Computed values

crystal  symmetry  system  method  remark  result
N at the coincidence interface of Cu(111) with Ru(0001)  -  one solute atom per 0.72 nm², matched at 13:12 surface cells, rotated by 16.1°, Ru strained by -2.7% and -2.7%  r2SCAN  not checked against measurements; an idealized interface, with no sites tried inside the Ru; the conductor would break within itself first  free-surface segregation energy from an interstitial site in bulk Cu (negative if bound), solute on the Cu fracture surface -0.67 eV
surface Si vacancy on Si-terminated OsSi(111) (CsCl structure)  -  most stable termination, unreconstructed  r2SCAN  not checked against measurements; this ideal face wouldn't be stable in equilibrium; uses lower magnetic states in which it wasn't relaxed  harmonic transition state theory attempt frequency 170 THz; absolute value of the imaginary phonon frequency of the saddle-point configuration 2.9 THz
the gas-phase reaction Al(OMe)3 + H2O → Al(OH)(OMe)2 + MeOH  -  -  r2SCAN-D4//PBE0-D3(BJ)  not checked against measurements  reaction enthalpy ΔH_r at T = 298 K -2.8 kJ mol⁻¹
Al(CH3)2Cl adsorbed on the Al/Co termination of CoAl(110)  -  -  r2SCAN+rVV10//rev-vdW-DF2  the same calculation in rev-vdW-DF2 missed its lab check on binding energies; some starts fell apart, so it may be short-lived; the slab's lower magnetic state isn't used  ΔG_ads (harmonic approximation, 200 °C, 10 Pa) -0.40 eV; ΔG_ads (harmonic approximation, 300 °C, 10 Pa) -0.14 eV; ΔG_ads (harmonic approximation, 400 °C, 10 Pa) 0.12 eV
the gas-phase reaction SbBr3 + HF → SbFBr2 + HBr  -  -  PBE0-D3(BJ)  not checked against measurements; the barrier from the reactants' complex may be much higher  ΔH^‡ at 298 K for one step, referenced to isolated reactants 55.4 kJ mol⁻¹; Eyring activation entropy of one step at 298 K and 1 bar, with separated reactants as reference -133 J/(mol K)
clean Si(001)-2×1 at an in-plane strain of +3.0%  -  reaction N (adatom) + Si (top layer) → N (top layer) + Si (adatom) (an adatom's exchange into the top layer), cell cross-section 2.51 nm² parallel to the surface  r2SCAN+rVV10  a bare dimer is flat rather than buckled in some state; its electronic state is in doubt; on this stretched face a flat dimer may be lower  zero-point energy correction to the activation energy -0.04 eV
CuAl2  I4/mcm  O trapped at a vacancy of Al, O next to 3 Al  r2SCAN  -  net Bader charge of oxygen -1.74 e; volume of the O atom's Bader basin 14.4 Å^3
amorphous In-Zn mixed oxide with a molar In-to-Zn ratio of 2:1  -  O atom (bonded to 2 In and 1 Zn; 3.70 Å from the defect) at an O vacancy holding one H (charge -1; as H on metal; the missing O was bonded to 3 In; nearest metals In at 2.0 Å, In at 2.0 Å, In at 2.2 Å, In at 3.3 Å and In at 3.8 Å)  r2SCAN  such values missed their lab check; a learned potential made the glass; the structure isn't a minimum in HSE06; it may ionize in a larger cell; metals trap two of the electrons, and in HSE06 such forms are almost never as stable as charge +1; includes a lasting rearrangement of the glass  oxygen-17 quadrupolar coupling C_Q 4.90 MHz; asymmetry η_Q of the quadrupole coupling tensor 0.50
gas-phase fragmentation [HfH2Cl2]⁺ (rearranged structure) → H⁺ + HfHCl2  -  -  ωB97M-V//ωB97X-D3(BJ)  not checked against measurements  dissociation energy at 0 K 7.57 eV
CH4(ads) on a-SiO2, OH site density 4.1 /nm²  -  not dissociated, surface concentration 0.69E14 cm-2  RPA+rSE@PBEsol//r2SCAN+rVV10  the same calculation in CCSD(T)-corrected RPA+rSE missed its lab check; one small patch, and a learned potential made the glass; the surface is metastable, as it has a lower form  E_ad (negative values indicate attraction to the surface) -0.20 eV
anatase TiO2 with 2 Dy for Ti and 1 O vacancy in 16 formula units  -  lowest arrangement found, stress-free, space group P1, the ideal anatase cell's axes a ≤ b  PBEsol  not checked against measurements; the anatase cell is probably only metastable  lattice parameter a 3.801 Å; lattice constant b 3.807 Å; c-axis lattice constant 9.917 Å; cell volume divided by the number of formula units 35.87 Å^3; maximum deviation of the cell angles from 90° 0.1 deg
NH2 adsorbed on bare amorphous InGaZnO4  -  coverage 0.86 per nm², intact  r2SCAN+rVV10  the gap nearly closes, so it's sensitive to the cell and method; one small patch, and a learned potential made the glass  slab deformation energy 1.96 eV; adsorbate contribution to the deformation energy 0.01 eV; interaction energy of the deformed adsorbate and surface -3.44 eV; nonlocal dispersion component of E_ads -0.10 eV; ΔZPE of adsorption 0.21 eV; highest harmonic vibrational frequency of the adsorbate 3538 1/cm
the reaction CH3NCH2CH* → CH3N* + CH2CH* on Ni/Si-terminated NiSi(111)  -  -  optB88-vdW//rev-vdW-DF2  not checked against measurements  reaction energy for separately adsorbed reactants and products -0.60 eV
TiCl4 adspecies on the Al termination of Al3Ti(110)  -  -  detailed balance with unit sticking on optB88-vdW//rev-vdW-DF2  the same calculation in rev-vdW-DF2 missed its lab check on binding energies  log10 k_des(200 °C) in s⁻¹ -7.2; log10 k_des(300 °C) in s⁻¹ -3.0; log10 k_des(400 °C) in s⁻¹ 0.0
gas-phase dissociative electron attachment e⁻ + ZrEt → Zr + C2H5⁻  -  -  r2SCAN-D4//ωB97X-D3(BJ)  not checked against measurements; a ground state's spin is unsure; an atom's spin-orbit lowering may be too small  E_th (thermochemical, 0 K) 2.83 eV
pseudomorphic Pd overlayer on Nb(110)  -  -  r2SCAN+rVV10  this method missed its lab check on wetting; this method wrongly makes the bulk metal magnetic  formation energy per atom of monolayer 1 relative to the unstrained bulk metal (negative = wetting) -0.92 eV; ΔE per atom for adding monolayer 2 from unstrained bulk metal 0.32 eV; ΔE per atom for adding monolayer 3 from unstrained bulk metal 0.17 eV; change in surface free energy from the first ML at 0 K, with the metal chemical potential set to the bulk metal -1.93 J m-2
monoclinic ZrO2  -  La interstitial, in the lowest-energy configuration along its migration path  r2SCAN  a rival form or path lies close; not checked against measurements  relaxation volume at charge +3, Fermi level at the top of the valence band 32.2 Å^3; relaxation volume for q = +3, E_F at the CBM 32.6 Å^3
Ga + Nb system (two neutral atoms in free space)  -  lowest electronic state found, relative to the separated-atom limit  scalar-relativistic ωB97M-V  not checked against measurements  energy relative to the separated atoms at R = 1.3 Å 38.71 eV; energy relative to the separated atoms at R = 1.4 Å 25.28 eV; energy relative to the separated atoms at R = 1.5 Å 16.52 eV; energy relative to the separated atoms at R = 1.6 Å 10.40 eV; energy relative to the separated atoms at R = 1.8 Å 3.675 eV; energy relative to the separated atoms at R = 2 Å 0.743 eV
gaseous Ru(EtCp)Me  -  name: (ethylcyclopentadienyl)(methyl)ruthenium  B2GP-PLYP-D3(BJ)//ωB97X-D3(BJ)  not checked against measurements; a ground state's spin is unsure  adiabatic EA 0.32 eV; anion VDE 0.63 eV
monoclinic HfO2  -  Hf vacancy, μ_tot(q = -3) = 1 μB, μ_tot(q = -4) = 0 μB  HSE06  one charge is never the lowest (negative U)  ΔQ (-3/-4) 3.61 amu^½ Å; largest shift in atomic position between the relaxed -3 and -4 charge states 0.26 Å
P21/c-phase HfO2 doped with lanthanum (6.25% of cations), with oxygen vacancies on 1.56% of oxygen sites for charge compensation and on another 3.12% without compensation  -  fully relaxed, single Hf30La2O61 SQS  r2SCAN+rVV10  not checked against measurements  shortest pseudocubic lattice parameter 5.094 Å; middle pseudocubic lattice parameter 5.213 Å; maximum pseudocubic lattice parameter 5.255 Å
clean (0001) surface of cobalt  -  reaction Hf(NMe2)4 → Hf(NMe2)3* + NMe2* (Hf(NMe2)4 = tetrakis(dimethylamido)hafnium) at a full inhibitor layer of acetic acid (bound by AcOH → C2H3O2* + ½ H2; 6.8 per nm²), cell footprint 1.47 nm²  r2SCAN+rVV10  not checked against measurements; a structure isn't fully relaxed; from a constrained structure, not a true saddle; the inhibitors move aside, over an unknown barrier  ΔE‡ relative to the separated reactants 2.52 eV; E_TS − E_IS, with the adsorbed state as initial state (IS) 2.99 eV
isolated Rh adatom at an Ge-alloyed A-type step edge on Rh(111) (Ge in alternate edge sites)  -  -  PBEsol  the adatom is metastable, as it's lower once it enters or rearranges the surface; the added element's arrangement is assumed  nearest-neighbor Ge distance at the step foot 2.47 Å; Bader atomic charge at the step foot -0.08 e; unsigned Hirshfeld atomic spin moment at the foot of the step 0.00 Bohr magnetons
Mn + Ni system (two neutral atoms in free space)  -  lowest electronic state found, classical scattering, repulsive part of the potential, Ni projectile on a stationary Mn target, lab-frame energy  scalar-relativistic r2SCAN  not checked against measurements  stopping cross section due to elastic nuclear collisions at 207 eV 317 eV Å²; stopping cross section due to elastic nuclear collisions at 621 eV 591 eV Å²; stopping cross section due to elastic nuclear collisions at 2068 eV 1070 eV Å²; stopping cross section due to elastic nuclear collisions at 6205 eV 1710 eV Å²